When the band of the O-H stretch of hydrogen-bonded OH bonded to two La (one mode per cell) on hydroxylated hexagonal La2O3(0001) surface with 10.0 OH/nm² (1.2 nm² cell) is calculated with rev-vdW-DF2 (remark: one of several forms of this termination), the mean length of the bonds involved in the stretch is 0.980 Å.

When polar orthorhombic (Pca21) HfO2 with Ce on 6.25% of the cation sites ((001) film at +2% biaxial strain, one quasi-random Hf30Ce2O64 cell) is calculated with DFT (r2SCAN) (remark: not checked against measurements), the a-axis lattice constant is 5.374 Å, the lattice parameter b is 5.159 Å and the cell length c is 5.033 Å.